{"formula": "Fe₃Ga₂", "case": "slab cut parallel to the (101̄1) plane, ca. 8 Å thick, outermost iron exchanged for copper", "xc": "HSE", "remark": "doubtful", "WF [eV]": 4.3}
{"formula": "Rh2PtIn", "sg": "I4/mmm", "case": "(100) surface, 6.0 Å film", "xc": "MS-B86bl", "remark": "doubtful: it includes the strain energy of another functional's geometry", "surface formation energy [J/m2]": 1.7}
{"formula": "Rb₂NaMnO₄", "sg": "#11", "xc": "HSEsol", "net spin moment [μB per atom]": 0.2}
{"formula": "CaIrAl₅Ga", "sg": "#99", "xc": "r²SCAN", "formation energy [eV/atom]": -0.6}
{"formula": "TiSn₃S₄Se₄", "sg": "#5", "case": "neutral copper interstitial, 24-atom supercell, referenced to the pure elements", "xc": "LDA", "remark": "doubtful: it includes the strain energy of another functional's geometry", "E_f [eV]": -0.9}
{"formula": "half-Heusler HoAuPb(110) slab", "case": "d_slab = 4.8 Å", "xc": "r²SCAN", "density of states within about 0.2 eV of the Fermi energy [states/eV per atom]": 1.490, "spin polarisation near the Fermi level [%]": -67.83, "maximum spin magnetic moment on a single atom [μB]": 3.589}
{"formula": "L10 CoNi(110) slab", "sg": "#123", "case": "d_slab = 5.1 Å", "xc": "GGA-PBEsol", "WF [eV]": 4.9}
{"formula": "Zr6NO2", "sg": "Pnnm", "xc": "MACE-MPA-0 (machine-learned potential)", "polycrystalline shear modulus in the Voigt-Reuss-Hill approximation [GPa]": 78.85, "VRH-averaged elastic modulus E [GPa]": 205.4, "Poisson's ratio (Voigt–Reuss–Hill average)": 0.302, "speed of sound (longitudinal, polycrystalline) [km s⁻¹]": 6.407, "S-wave velocity of the polycrystalline material [km s⁻¹]": 3.409, "Debye temperature ΘD from the average sound velocity [K]": 448.8}
{"formula": "YSc2Ga3N6", "sg": "C2/m", "case": "Ge substituting for Ga (site 1 of 2), 1 in 9", "xc": "r²SCAN", "calculated width of the largest electronic gap close to EF [eV]": 1.813, "calculated occupied-unoccupied gap [eV]": 0.000}
{"formula": "V2AlC MAX phase", "sg": "P63/mmc", "case": "Ag substituting for Al, 1 in 8", "xc": "OFR2", "remark": "doubtful: it includes the strain energy of another functional's geometry", "energy of substitution [eV]": 1.4}
{"formula": "fluorite-type AuIn₂", "case": "yttrium incorporated on the indium sublattice, 1 in every 16 substituted", "xc": "MACE-MPA-0 (machine-learned potential)", "energy of substitution [eV]": -1.0}
{"formula": "B2PAs", "sg": "I-42d", "case": "(110) surface, 8.2 Å film", "xc": "r²SCAN", "CBM depth below vacuum [eV]": 4.9}
{"formula": "BeCdSnSiP₄", "sg": "#82", "xc": "GGA-PBEsol", "direction-averaged hole mass mh (harmonic mean) [m₀]": 0.236, "polycrystalline shear modulus in the Voigt-Reuss-Hill approximation [GPa]": 42.76, "VRH-averaged elastic modulus E [GPa]": 108.7, "stiffness matrix element C11 [GPa]": 116.1, "stiffness matrix element C12 [GPa]": 57.86, "stiffness matrix element C13 [GPa]": 59.63}
{"formula": "Sn₂HfSiO₆", "sg": "#146", "xc": "r²SCAN", "remark": "doubtful: it includes the strain energy of another functional's geometry", "formation energy [eV/atom]": -2.5}
{"formula": "YFeB", "sg": "#129", "case": "neutral antisite yttrium on the iron sublattice, 24-atom simulation cell", "xc": "PBEsol+DMFT", "largest local d moment surviving at long times in the paramagnet [μB]": 0.855, "instantaneous d-shell moment (maximum over sites) [μB]": 1.921}
{"formula": "LiBeN", "sg": "P21/c", "case": "(001) surface, 11.8 Å film", "xc": "GGA-PBEsol", "ionisation energy [eV]": 5.1}
{"formula": "CsNa2Bi", "sg": "P-3m1", "xc": "GGA-PBEsol", "density of states within about 0.4 eV of the Fermi energy [states/eV per atom]": 0.375}
{"formula": "Y₃InO", "sg": "#194", "case": "selenium incorporated on the oxygen sublattice, 1 in every 6 substituted", "xc": "GGA-PBEsol", "density of states within about 0.4 eV of the Fermi energy [states/eV per atom]": 0.833}
{"formula": "CsGdMnSe3", "sg": "Cmcm", "case": "neutral Cs vacancy, 36-atom cell, from the pure elements", "xc": "MACE-MPA-0 (machine-learned potential)", "remark": "not the ground state", "E_f [eV]": 2.4}
{"formula": "Mg₄TeSeS₁₀", "sg": "#2", "xc": "r²SCAN", "mean atomic volume [Å3/atom]": 21}
{"formula": "SrIrRhO₆", "sg": "#149", "xc": "TPSS", "net spin moment [μB per atom]": 0.2}
{"formula": "InGaAl₂P₄", "sg": "#160", "case": "neutral gallium vacancy, 32-atom supercell, referenced to the pure elements", "xc": "PET-OMat-S (machine-learned potential)", "E_f [eV]": 4.2}
{"formula": "Cs₂MnBr₆", "sg": "#225", "xc": "GGA-PBEsol", "remark": "doubtful", "direction-averaged hole mass mh (harmonic mean) [m₀]": 1.221}
{"formula": "Zn2Ga3AlO8", "sg": "R-3m", "case": "neutral Zn-on-Ga antisite, 28-atom cell", "xc": "LDA", "net spin magnetisation per cell [μB]": 1, "maximum spin magnetic moment on a single atom [μB]": 0.147}
{"formula": "L12 MnPt3", "sg": "Pm-3m", "xc": "PBEsol+DMFT", "largest local d moment surviving at long times in the paramagnet [μB]": 3.961, "instantaneous d-shell moment (maximum over sites) [μB]": 4.066}
{"formula": "MoRh₂Al(110) slab", "sg": "#123", "case": "d_slab = 6.0 Å", "xc": "GGA-PBEsol", "surface formation energy [J/m2]": 2.8}
{"formula": "TaNb₅Ru₆(001) slab", "sg": "#71", "case": "d_slab = 12.6 Å", "xc": "GGA-PBEsol", "calculated band gap [eV]": 0.0}
{"formula": "Sn3SiGe4", "sg": "Amm2", "case": "neutral Ge-on-Si antisite, 32-atom cell, from the pure elements", "xc": "GGA-PBEsol", "E_f [eV]": -0.2}
{"formula": "Sc₂RuZn₄", "sg": "#129", "xc": "r²SCAN", "length of lattice vector a [Å]": 6.738, "unit cell dimension c [Å]": 4.933, "density ρ [g/cm^3]": 6.711, "mean nearest-neighbour (NN) spacing [Å]": 2.566, "minimum interatomic distance [Å]": 2.466}
{"formula": "Sc2Se3", "sg": "R-3m", "case": "sheet, 2 layers", "xc": "sX-LDA", "calculated band gap [eV]": 2.0, "experiment": "bulk Sc2Se3 (Fddd): band gap = 2.13 eV"}
{"formula": "Sc₃Cu(010) slab", "sg": "#71", "case": "d_slab = 4.8 Å", "xc": "GGA-PBEsol", "WF [eV]": 3.4}
{"formula": "CaPdO₃", "sg": "#63", "xc": "HSE", "calculated band gap [eV]": 2.4}